PBE predicts that Zn3Cd2S3Se2 in Cm has a calculated bandgap energy of 1.16 eV.
HSE06@PBE predicts that Ge1 Sb4 Sn1 Te8 in Cm (remark: doubtful: the gap is so narrow that the bands may be crossed or inverted) has a calculated bandgap energy of 0.13 eV.
PBE predicts that a (001) thin film of Ge6 Nb1 Ta2 (about 14 Å thick ({0001} on the underlying hexagonal axes), with Hf for the outermost Ta) has a calculated bandgap energy of 0.00 eV.
Measurements on bulk MgSiO3 (enstatite, Pbca) find a band gap of 8.8 eV (300 K, normal-incidence specular reflectance). HSE06@PBE predicts that the (11-20) face of akimotoite (MgSiO3) (9.6 Å film) has a calculated bandgap energy of 5.28 eV.